Computed values

- SrZnSn (space group P63/mmc): Meep, on r2SCAN WGP ER (λ = 365 nm) 28.4 dB, transmission of the wire grid at 365 nm 65 %